Tc2Al (I4/mmm, tetragonal); time-dependent r²SCAN; energy loss at the strongest EEL peak by time-dependent density functional theory 24.9 eV
Ru4Al2SiB2 (P4/mmm, tetragonal); time-dependent r²SCAN; energy loss at the strongest EEL peak by time-dependent density functional theory 24.7 eV
SrPa2Pt3P3 (P-6m2, hexagonal); time-dependent LDA; energy loss at the strongest EEL peak by time-dependent density functional theory 29.1 eV
IrPt3B2 (Pm, monoclinic); time-dependent LDA; energy loss at the strongest EEL peak by time-dependent density functional theory 30.4 eV
LiAlS2 (I-42d, tetragonal); time-dependent LDA; energy loss at the strongest EEL peak by time-dependent density functional theory 17.7 eV
BaH2S2 (R-3m, rhombohedral); time-dependent LDA; energy loss at the strongest EEL peak by time-dependent density functional theory 22.8 eV
VRu3C (Pm-3m, cubic); time-dependent r²SCAN; energy loss at the strongest EEL peak by time-dependent density functional theory 27.7 eV
Os3Be (P63/mmc, hexagonal); time-dependent LDA; energy loss at the strongest EEL peak by time-dependent density functional theory 29.4 eV